fluorinated α-Al2O3 (0001) surface with an F coverage of 10.2 nm⁻², top Al atom (originally bonded to 3 F and 3 O) carrying 3 hfac (the surface has 3 F fewer), in a rebuilt form of the surface, 1.37 nm² cell
functional: r2SCAN+rVV10
remark: a state may be metastable; crowded by its periodic images; the starting site has a lower form; the surface has many rebuilt forms, and lower ones may exist
Bader charge of the Al atom: 2.62 e
total Bader charge of the ligands: -2.61 e
outward displacement of the Al atom: 2.48 Å
length of the Al atom's shortest bond to the surface: 1.76 Å
number of the Al atom's remaining bonds to the surface: 1